DFT results

* 16-formula-unit anatase TiO<sub>2</sub> cell containing 2 La_Ti and 1 oxygen vacancy (V_O), most stable configuration found, fully relaxed cell, P1 symmetry, ideal anatase axes with a ≤ b: PBEsol (remark: not checked against measurements; the anatase cell is partly reconstructed; an anion lies between two sites, so this means little; functionals give different space groups; includes local shifts around the defects) polar displacement parallel to a averaged over titanium sites 0.005 Å, site-averaged Ti polar displacement δ<sub>b</sub> 0.017 Å, c component of the average Ti polar displacement 0.035 Å